optB88-vdW//r2SCAN+rVV10 predicts that the reaction [C4H9S]* + Hf(NMe2)4 → NMe2* + [C4H9S]Hf(NMe2)3 (Hf(NMe2)4 = tetrakis(dimethylamido)hafnium) at a full inhibitor layer of butanethiol (bound by BuSH + OH* → C4H9S* + H2O; 3.3 per nm²), less one molecule per cell, on amorphous HfO2 with 6.7 OH/nm² (surface cell area 1.19 nm²) (remark: not checked against measurements; in the adsorbed product the ligand only bridges to the surface; one patch of a glass that a learned potential made) has an E(adsorbed products) − E(separated reactants) of -1.31 eV. RPBE on PBEsol geometries predicts that interstitial oxygen atom at the 1/2⟨111⟩ screw dislocation in cubic Mo [#229] (b = 1/2⟨111⟩, line direction ⟨111⟩, defect spacing of 8.1 Å along the line) (remark: the same calculation in r2SCAN missed its lab check in other metals) has a binding energy to the dislocation (positive = attractive) of 1.60 eV. LC-ωPBE-D3(BJ)/SMD//B3LYP-D4 with no outer waters predicts that the aqueous-phase complexation reaction Ti(OH)4(H2O)2 + C6H6O ⇌ Ti(C6H5O)(OH)3(H2O) + 2 H2O (ligand, in any protonation state: phenolate) (remark: not checked against measurements, and ωB97M-V/SMD's mean absolute error on binding constants is 8.1 log units) has a log_10 K (25 °C) of 3.0. transition-state theory on r2SCAN+rVV10 gives the reaction [C2H5O]* + Ru(tmm)(CO)3 → [C2H5O]Ru(tmm)(CO)2* + CO (Ru(tmm)(CO)3 = tricarbonyl(trimethylenemethane)ruthenium) at a full inhibitor layer of ethanol (bound by EtOH + OH* → C2H5O* + H2O; 5.4 per nm²), less one molecule per cell, on amorphous Al2O3 with 7.2 OH/nm² (1.11 nm² supercell, gas pressure 10 Pa) (remark: not checked against measurements; a spectator ligand has slipped on or left its metal; from a constrained structure, not a true saddle; one patch of a glass that a learned potential made; the slab has a lower form; the true top may be higher; with estimated vibrations) an Arrhenius activation energy at 250 °C, relative to the adsorbed state of 2.39 eV, a base-10 logarithm of the Arrhenius A factor for reaction from the adsorbed precursor state in s⁻¹ at 250 °C of 13.1, a common logarithm of the forward reaction rate coefficient (per second, from the adsorbed state) at 250 °C of -9.9 and a log10 γ (γ = reaction probability per collision) at 250 °C of -21.3. LAK on r2SCAN geometries predicts that a Zn atom (neighbours O at 1.89, 1.89 and 1.91 Å; H at 1.86 Å; nearest metal Zn at 3.04 Å; 1.86 Å from the defect) at an O vacancy holding two H (charge +1; as H2; the missing O was bonded to 2 In, 1 Ga and 1 Zn; nearest metals Zn at 2.3 Å, In at 2.3 Å, In at 2.5 Å, Ga at 2.5 Å and In at 3.3 Å) in In-Ga-Zn oxide (amorphous, 1:2:1 metal atomic ratio) (remark: a learned potential made the glass; this form is never the stable one in HSE06) has a site-projected s spin magnetisation (PAW sphere) of 0.012 electrons, a p spin population ρp inside the atom's PAW sphere of 0.030 electrons and a d-orbital spin population in the atom's PAW sphere of 0.014 electrons. DFT-HSE06 predicts that an Al atom (bonded to 6 O at 1.84 to 2.00 Å; 2.1 Å into the amorphous Al2O3 from the interface) in a stack of Al2O3/In-terminated InP(001) (remark: one small model of the interface) has an aluminum partial atomic charge (IAO scheme, ground state) of 1.27 e. optB88-vdW//rev-vdW-DF2 predicts that SiCl4 on the Si/Ti-terminated (0001) surface of Ti5Si3 (remark: the same calculation in rev-vdW-DF2 missed its lab check; the program warned about an electronic state; some starts fell apart, so it may be short-lived) has an energy of adsorption (negative = exothermic) of -2.35 eV and an energy of formation from HCl(g), SiH4(g) and H2(g) of -5.60 eV. LAK with a full core hole on r2SCAN geometries predicts that an O atom (neighbours Ga at 1.89 Å (which has 4 O), Ga at 1.90 Å (4 O), Ga at 1.97 Å (4 O); 3.83 Å from the defect) at an O vacancy (charge +2; the missing O was bonded to 2 In and 1 Ga; nearest metals In at 2.5 Å, Ga at 3.0 Å, In at 3.0 Å, Zn at 3.1 Å and In at 3.3 Å) in a-InGaZnO4 (low density, 5.53 g/cc) (1 eV broadening, energies calibrated against the measured ZnO peak) (remark: such values missed their lab check; a learned potential made the glass) has a leading-edge position of the O K-edge XAS at σ_abs = 0.25 Mb of 532.99 eV, an intensity-weighted mean energy of the O K-edge absorption (528–548 eV) of 538.46 eV, a location of the 1st of 2 maxima in the O K-edge absorption cross-section of 535.1 eV and an E_peak (O K-edge XAS, 2nd of 2 peaks) of 540.4 eV. DFT-PBEsol predicts that the band of the Ge-Si stretch of Si bonded to three C and Ge (mixed with the motion of the slab's own bonds; one mode per cell) at the reacting site after the step Ge-H* + SiMe3(NMe2) → Ge-SiMe3* + HNMe2 on H-passivated Ge(100)-2×1 surface made up of H–Ge–Ge–H dimers (1.3 nm² surface cell) (remark: the product may have lower forms) has a mean length of the bonds involved in the stretch of 2.410 angstrom. DFT-PBEsol predicts that the tetragonal (P42/nmc) phase of ZrO2 doped with Zn on 6.25% of cation sites, with 3.12% of the O sites vacant for charge compensation (0 GPa, Zr30Zn2O62 quasirandom supercell, single configuration) (remark: not checked against measurements) has a mean optical dielectric constant of 5.46. harmonic transition-state theory on RPBE//rev-vdW-DF2 predicts that the surface reaction SiI3OC(CH3)(CHC(CH3)(O))(ads) → acac(ads) + SiI3(ads) on CoSi2(111) with Si termination (acac: acetylacetonate) (remark: a lower, chelated state may have been missed; only an estimate, as no saddle converged; the reactant is unbound in this method, so this means little) has a lg(k_fwd/s⁻¹) at 200 °C of 4.3, a lg(k_fwd/s⁻¹) at 300 °C of 6.0 and a lg(k_fwd/s⁻¹) at 400 °C of 7.2. scalar-relativistic ωB97M-V predicts that the Pt + Au system (two neutral atoms in free space) (state: lowest found, energy reference: free atoms) (remark: not checked against measurements; lacks spin-orbit coupling, which matters here) has a pair potential V(r) at r = 1.2 Å of 139.4 eV, a pair potential V(r) at r = 1.3 Å of 89.85 eV, a pair potential V(r) at r = 1.4 Å of 57.44 eV, a pair potential V(r) at r = 1.5 Å of 36.34 eV, a pair potential V(r) at r = 1.6 Å of 22.58 eV and a pair potential V(r) at r = 1.8 Å of 7.574 eV. transition-state theory on optB88-vdW//r2SCAN+rVV10 (no better than guessing on published processes) gives the initial uptake of HfCl4 after the inhibitor 1,2,4-triazole (100 Pa; a layer with a one-molecule gap in each cell wherever it stays) on bare W(110) surface versus an amorphous Si3N4 surface with 4.3 NH2 per nm² and 4.3 NH per nm² (P_prec = 10 Pa) (remark: r2SCAN+rVV10 missed its lab check on sticking probabilities; first steps on ideal surfaces, not a film's selectivity; one patch of a glass that a learned potential made; the limits are for a further step that takes 1 s or no time; the slab has a lower form; this approach missed its lab check on selectivity; uptake on Si3N4 may be too high; uptake on W(110) may be too high) a lower bound on log10(r_uptake on W(110) / r_uptake on Si3N4) at 350 °C of 0.0 and an upper bound on log10 of the uptake-rate ratio, W(110) to Si3N4, at 350 °C of 6.7. LAK predicts that NaMo6Se8 [R-3] (r2SCAN structure) has a Fermi velocity averaged over the Fermi surface of 1.71 ×10⁵ m/s. r2SCAN+rVV10//rev-vdW-DF2 gives loss of one F atom from adsorbed SiH2F2 to the surface, forming SiH2F* and F*, on Si-terminated WSi2(112) in the tetragonal phase (remark: the same calculation in rev-vdW-DF2 missed its lab check) an ETS − EIS, with the adsorbed reactant as initial state of 0.57 eV and a TS energy vs. gas-phase reactant of 0.30 eV. r2SCAN-D4/SMD//B3LYP-D4 with no outer waters gives the aqueous conversion of [Pb(SO4)(H2O)3] (distorted seesaw, singlet, ligand bound by 1 sulfuryl O) to [Pb(SO4)(H2O)2] (trigonal pyramidal, singlet, ligand bound by 1 sulfuryl O) (balanced by liquid water; ligand, in any protonation state: sulfate) (remark: not checked against measurements) a change in standard Gibbs free energy at 25 °C of 0.4 kJ mol⁻¹.